First-principles data

Calculations on PCl(SH)⁺ formation from gaseous PCl$_{2}$(SH)⁺ by neutral loss of Cl with ωB97M-V//ωB97X-D3(BJ) (remark: not checked against measurements) yield a 0 K dissociation energy of 1.86 eV.
Calculations on HfO$_{2}$ in space group Pca2₁ (No. 29) (single-domain (001) epitaxial film at +2% in-plane biaxial strain, 1 ∥ long axis, 3 ∥ polarization defined relative to the fluorite phase) with r2SCAN+rVV10 (remark: not checked against measurements) yield an elastic constant C$_{44}$ of 94 GPa, an elastic constant C$_{55}$ of 81 GPa and an elastic constant C$_{66}$ of 119 GPa.